Simulation summary

Al2GaInP3Sb in Imm2 / PBEsol / enthalpy of formation: -0.28 eV atom⁻¹
Pd4Pt3 in R3, in the unit cell of Pt3Ni4 / PET-OMat-S (machine-learned potential) / G_VRH: 99.01 GPa / modulus of elasticity (Hill average): 276.6 GPa / elastic modulus C11: 636.1 GPa / elastic modulus C12: 378.2 GPa / elastic modulus C13: 334.6 GPa / elastic modulus C33: 656.6 GPa
C3Ti2V2 in C2/m, (001) plane strained biaxially by -1.5% / PBEsol / volume per atom: 10.3 Å³/atom
Mg2Hg2S3Te in R3m / HSE06 / unit-cell edge length a: 4.230 angstrom / c: 41.55 angstrom / ρ: 5.211 g/cm3 / ⟨dNN⟩: 2.545 angstrom